Calculated properties

DFT-PBE run on NaAsF4 (Cmmm, No. 65) finished: computed Eg^dir = 3.370 eV
MACE-MPA-0 (machine-learned potential) run on MoSn2 (I4/mmm) (remark: without LO-TO splitting) finished: highest-frequency Γ mode without LO–TO splitting = 136 cm-1
GFN1-xTB (tight binding) run on ordered Ge0.625Si0.375 (Cm, No. 8), -3% uniaxial strain along [010], other dimensions held finished: energy difference ΔE with respect to the unstrained lattice = 9.304 meV atom⁻¹, uniaxial tensile stress (negative in compression) = -4.288 GPa
DFT-PBE run on PtZnSn8 (C222, No. 21) finished: ΔHf = -0.10 eV per atom
MACE-MPA-0+D3(BJ) (machine-learned potential) run on Na2Ba6BiAsO12 (R-3, No. 148) finished: Voigt–Reuss–Hill shear modulus = 40.53 GPa, aggregate Young's modulus Y (VRH) = 103.4 GPa, second-order elastic constant C11 = 137.5 GPa, second-order elastic constant C12 = 58.13 GPa, second-order elastic constant C13 = 40.88 GPa, second-order elastic constant C33 = 138.2 GPa
revPBE+D3 run on MgCd2SeTe2 (P3m1, No. 156) finished: ΔHf = -0.59 eV per atom
DFT (LDA) run on ScBN2 (R3m, No. 160) finished: conduction-band effective mass = 1.27 m₀
DFT-PBE run on Ca2PbZrO6 (Fm-3m, No. 225) finished: ΔHf = -2.31 eV per atom